When Zr₃Ni₄Ge₂Si₂ (Immm) ((010) in-plane biaxial strain of +3%) is calculated with DFT (r2SCAN), the lattice constant a is 3.989 Å, the lattice constant b is 6.300 Å, the lattice constant c is 13.22 Å, the density is 7.099 g/cm³, the mean distance to the nearest neighbour is 2.490 Å and the shortest distance from Si to its first shell of neighbours is 2.354 Å.